Simulation summary

Q: What does r²SCAN+rVV10 with HSE06 band edges give for a F_{Se} center in cubic ordered ZnTe0.25Se0.75 (P-43m)?
A: The zero-phonon line for electron capture in charge state 0 is 1.08 eV, the lattice relaxation energy for electron capture by the 0 charge state is 0.91 eV, the average phonon energy ⟨ħω⟩ for electron trapping at a defect of charge 0 is 17 meV, the HR factor S, lower limit (e⁻ capture, charge state 0) is 53.0 and the classical CC-diagram barrier to nonradiative electron trapping by a defect of charge 0 is 0.01 eV.

Task: estimate the r2SCAN meta-GGA result for tetragonal Sr2YCu2NbO8 (P4/mmm).
Answer: computed bandgap 0.63 eV

Task: estimate the r²SCAN+rVV10 result for triclinic AgBi2F12 (P-1).
Answer: single-layer electron affinity 8.75 eV, layer thickness d (between outermost atomic centres) 7.91 Å, interlayer d-spacing of the bulk 8.42 Å and minimum interatomic separation between neighbouring layers 2.80 Å

Task: estimate the r2SCAN meta-GGA result for N on O's site in rutile SnO2 (P42/mnm).
Answer: metastable transition level ε(3+/2+) measured from the VBM -0.14 eV, metastable transition level ε(2+/1+) measured from the VBM -0.22 eV and metastable transition level ε(1+/0) measured from the VBM -0.42 eV

Q: What does r²SCAN+rVV10 give for the Se–Sn antisite pair in CdI2-type SnSe2 (charge: 0)?
A: The energy cost of swapping two nearby atoms is 2.82 eV.

Q: What does r²SCAN+rVV10 give for orthorhombic Ba3O (001) (Cmme) (outermost layer Ba, subsurface 2 Ba)?
A: The mean tensile surface stress (τ_11 + τ_22)/2 is 0.1 N/m.

Q: What does r²SCAN+rVV10 give for monoclinic ordered GeSe0.25S0.75 (103) (Pm) (outermost layer Ge, subsurface half a plane of S, GeSe (out of GeSeS) and Ge and, on the other side, outermost layer S (out of GeSeS), subsurface Ge, Ge, half a plane of S and GeSeS)?
A: The average surface formation energy is 0.27 J/m^2 and the average tensile surface stress (τ_11 + τ_22)/2 is 0.3 N/m.

Task: estimate the r2SCAN meta-GGA result for cubic Ba2YbReO6 (111) (Fm-3m) (outermost layer half a plane of Yb, subsurface BaO3).
Answer: γ_surf 1.28 J/m^2

Task: estimate the r2SCAN meta-GGA result for orthorhombic V (110) (Pmma) (outermost layer half a plane of V, subsurface V).
Answer: outward relaxation of surface V atoms relative to the slab center -0.28 Å

Q: What does CCSD(T) embedded in RPA+ give for interstitial F diffusion in diamond-cubic Si (-1 charge state) (remark: not checked against measurements)?
A: The migration energy for three-dimensional diffusion is 0.65 eV.

Task: estimate the r²SCAN with HSE06 band edges result for a Ca_{i} center in cubic antiperovskite Ca3SnO (growth conditions giving the lowest defect formation energy) (remark: further charges may be stable).
Answer: formation energy at the VBM for charge state +2 4.89 eV

Task: estimate the r²SCAN with HSE06 band edges result for a Zr_{Y} center in monoclinic Ba2Y2O5 (C2/m) (growth conditions giving the lowest defect formation energy).
Answer: formation energy at the VBM for charge state +1 -2.65 eV and formation energy at the VBM for charge state 0 1.67 eV

Q: What does r2SCAN meta-GGA give for a configurationally random alloy of TiNixCu1−xSi (x = 0.75) (Pnma)?
A: The atomic volume is 13.1 Å^3/atom.

Task: estimate the HSE06 hybrid DFT result for O vacancy in B-Nb2O5 (C2/c) (site 8f at 0.11 0.45 0.97) (remark: further charges may be stable).
Answer: transition level ε(2+/1+) measured from the VBM 3.46 eV and transition level ε(2+/1+) measured down from the CBM 0.63 eV

Q: What does r²SCAN with HSE06 band edges give for a V_{S} center in tetragonal La2Cu2O2TeS (P4mm) (growth conditions giving the lowest defect formation energy) (remark: further charges may be stable)?
A: The formation energy at the VBM for charge state 0 is 1.81 eV, the formation energy at the VBM for charge state -1 is 3.53 eV, the formation energy at the VBM for charge state -2 is 5.21 eV, the formation energy at the VBM for charge state -3 is 7.55 eV and the formation energy at the VBM for charge state -4 is 10.03 eV.

Q: What does r2SCAN meta-GGA give for a configurationally random alloy of (InxGa1−x)2O3 (x = 0.896) (R-3c)?
A: The ΔE_f is -1.84 eV per atom.

Q: What does r2SCAN meta-GGA give for the (110) surface of CrIr3 (Pm-3m) (ending in half a plane of CrIr over 2 Ir)?
A: The γ_surf is 3.19 J/m^2.

Task: estimate the r²SCAN+U result for the (10-2) surface of Cs2Fe(SO4)2·6H2O (P21/c) (ending in H (out of OH) over O, 2 H, H, O (out of OH) and OH, from the bulk band edges).
Answer: conduction band minimum below the vacuum level 1.04 eV

Task: estimate the r2SCAN meta-GGA result for C14 HfAl2 (P63/mmc).
Answer: smallest aluminum–aluminum separation d_min 2.55 Å and closest Hf–Al contact distance 3.07 Å

Task: estimate the r2SCAN meta-GGA result for monoclinic Ga(SO4)F (10-1) (C2/c) (outermost layer O, subsurface GaSO2F, from the bulk band edges).
Answer: conduction band minimum below the vacuum level 4.09 eV

Task: estimate the r2SCAN meta-GGA result for a neutral V_{In} center in orthorhombic Mg5In2 (Ibam) (In-rich growth conditions).
Answer: energy of formation 1.40 eV

Q: What does r2SCAN meta-GGA give for the (100) surface of Pr3RuO7 (Amm2) (ending in 2 O over PrRu, from the bulk band edges) (remark: 4f levels left out)?
A: The ionization potential (IP) is 5.42 eV.

Q: What does DD-RSH-CAM give for Sb on Sn's site in SrSnS3 (Pnma)?
A: The transition level ε(1+/0) measured from the VBM is 1.23 eV, the transition level ε(1+/0) measured down from the CBM is 0.69 eV, the transition level ε(0/1-) measured from the VBM is 1.32 eV and the transition level ε(0/1-) measured down from the CBM is 0.60 eV.

Q: What does r²SCAN+rVV10 with HSE06 band edges give for a S_{O} center in triclinic C6H5K2NaO7 (P-1) (2i position, fractional coordinates 0.41, 0.09, 0.2) (remark: further charges may be stable)?
A: The unpaired-spin count for q = +2 is 0.00, the unpaired-spin count for q = +1 is 1 and the unpaired-spin count for q = 0 is 0.00.